Crystal; Symmetry; System; Functional; Remark; Result
TiCuSb; I4/mmm; (100) facet, d_slab = 11.6 Å; DFT-r2SCAN; -; "average nearest-neighbour interatomic distance 2.679 Å; distance between the top and bottom atomic planes of the slab 10.24 Å; minimum nearest-neighbour distance 2.491 Å"
Ca4PtAu; P4/mmm; (101) surface, 16.2 Å film; DFT-r2SCAN; -; "average nearest-neighbour interatomic distance 3.002 Å; distance between the top and bottom atomic planes of the slab 14.48 Å; minimum nearest-neighbour distance 2.940 Å"
InBP2; P3m1; (11-20) facet, d_slab = 3.6 Å; DFT-r2SCAN; -; "average nearest-neighbour interatomic distance 2.099 Å; distance between the top and bottom atomic planes of the slab 2.982 Å; minimum nearest-neighbour distance 1.862 Å"
TaSn2; P6222; (0001) surface, 4.9 Å film; DFT-r2SCAN; -; "average nearest-neighbour interatomic distance 2.822 Å; distance between the top and bottom atomic planes of the slab 2.932 Å; minimum nearest-neighbour distance 2.822 Å"
Sc4TiIr5; P4/mmm; (101) facet, d_slab = 12.2 Å; DFT-r2SCAN; -; "average nearest-neighbour interatomic distance 2.638 Å; distance between the top and bottom atomic planes of the slab 11.65 Å; minimum nearest-neighbour distance 2.400 Å"
RuCo4Ni; Amm2; (010) facet, d_slab = 6.3 Å; DFT-PBEsol; -; "average nearest-neighbour interatomic distance 2.393 Å; distance between the top and bottom atomic planes of the slab 5.062 Å; minimum nearest-neighbour distance 2.340 Å"
CaCuBi; Pnma; (010) surface, 4.6 Å film; DFT-PBEsol; -; "average nearest-neighbour interatomic distance 2.673 Å; distance between the top and bottom atomic planes of the slab 2.792 Å; minimum nearest-neighbour distance 2.543 Å"
Ti8AlSb2; C2/m; (001) facet, d_slab = 12.7 Å; DFT-PBEsol; -; "average nearest-neighbour interatomic distance 2.747 Å; distance between the top and bottom atomic planes of the slab 11.47 Å; minimum nearest-neighbour distance 2.672 Å"
BaCuGe3; I4mm; (100) facet, d_slab = 4.5 Å; DFT-r2SCAN; -; "average nearest-neighbour interatomic distance 2.664 Å; distance between the top and bottom atomic planes of the slab 2.824 Å; minimum nearest-neighbour distance 2.429 Å"
W3Mo2Ni; Amm2; (110) facet, d_slab = 7.8 Å; DFT-r2SCAN; -; "average nearest-neighbour interatomic distance 2.534 Å; distance between the top and bottom atomic planes of the slab 6.205 Å; minimum nearest-neighbour distance 2.478 Å"
ScZr4In; Cmmm; (010) facet, d_slab = 21.2 Å; DFT-r2SCAN; -; "average nearest-neighbour interatomic distance 3.097 Å; distance between the top and bottom atomic planes of the slab 18.93 Å; minimum nearest-neighbour distance 3.096 Å"
Sn2Si3C4Ge; Imm2; (010) surface, 3.4 Å film; DFT-r2SCAN; -; "average nearest-neighbour interatomic distance 1.918 Å; distance between the top and bottom atomic planes of the slab 9.266 Å; minimum nearest-neighbour distance 1.770 Å"
Ga5P4Sb; I-4; (100) facet, d_slab = 4.4 Å; DFT-r2SCAN; -; "average nearest-neighbour interatomic distance 2.375 Å; distance between the top and bottom atomic planes of the slab 3.785 Å; minimum nearest-neighbour distance 2.150 Å"
In3P2Sb; Cmc21; (110) surface, 12.7 Å film; DFT-HSE06; -; "average nearest-neighbour interatomic distance 2.578 Å; distance between the top and bottom atomic planes of the slab 11.95 Å; minimum nearest-neighbour distance 2.479 Å"
V7Mo2; C2/m; (100) surface, 4.5 Å film; DFT-r2SCAN; -; "average nearest-neighbour interatomic distance 2.479 Å; distance between the top and bottom atomic planes of the slab 2.659 Å; minimum nearest-neighbour distance 2.458 Å"
ScNiAl2; -; (001) slab, approximately 13 Å thick, with Sn on the outermost Al sites; DFT-PBEsol; -; "average nearest-neighbour interatomic distance 2.500 Å; distance between the outermost atomic planes 12.89 Å; first-neighbor distance from a substitutional site to the film's host atoms 2.596 Å"
PdSeI2; P-1; (010) facet, d_slab = 12.7 Å; DFT-PBEsol; -; "average nearest-neighbour interatomic distance 2.549 Å; distance between the top and bottom atomic planes of the slab 11.96 Å; minimum nearest-neighbour distance 2.403 Å"
HgTlCl; P4/nmm; (100) surface, 8.7 Å film; DFT-r2SCAN; doubtful; "average nearest-neighbour interatomic distance 3.047 Å; distance between the top and bottom atomic planes of the slab 7.261 Å"
Y5SnS4; I4/m; (001) facet, d_slab = 11.2 Å; DFT-r2SCAN; -; "average nearest-neighbour interatomic distance 2.750 Å; distance between the top and bottom atomic planes of the slab 9.761 Å; minimum nearest-neighbour distance 2.662 Å"
NbWS2Te2; Cm; 2D slab, 1L; r2SCAN+D3(BJ); -; "average nearest-neighbour interatomic distance 2.523 Å; distance between the outermost atomic planes 3.952 Å; a 3.393 Å; lattice parameter b 5.897 Å"
Rb2TeO2F4; I4/m; (101) facet, d_slab = 15.3 Å; DFT-HSE06; -; "average nearest-neighbour interatomic distance 2.112 Å; distance between the top and bottom atomic planes of the slab 13.37 Å; minimum nearest-neighbour distance 1.797 Å"
CaZn4Al2; I4/mmm; (101) facet, d_slab = 8.2 Å; DFT-r2SCAN; -; "average nearest-neighbour interatomic distance 2.626 Å; distance between the top and bottom atomic planes of the slab 6.661 Å; minimum nearest-neighbour distance 2.438 Å"
W2S3Se; P2_1/m; 2D slab, 1L; rev-vdW-DF2; -; "average nearest-neighbour interatomic distance 2.434 Å; distance between the outermost atomic planes 3.312 Å; a 3.201 Å; lattice parameter b 5.538 Å"
K2CuVSe4; Fddd; (100) facet, d_slab = 4.2 Å; DFT-r2SCAN; -; "average nearest-neighbour interatomic distance 2.568 Å; distance between the top and bottom atomic planes of the slab 4.952 Å; minimum nearest-neighbour distance 2.282 Å"